Compound; Space group; Functional; Result
tetragonal Ag6InMg2; #136; PBEsol; formation energy per atom -0.16 eV atom⁻¹
orthorhombic FNaO6SrTa2; #74; r²SCAN; net magnetization 0.00 μ_B/atom